Calculated properties

C (Fd-3m), interstitial H, charge -1, D3d symmetry | PBEsol at r2SCAN's lattice | mean distance from H to 2 C neighbours (for the defect's H): 1.168 Å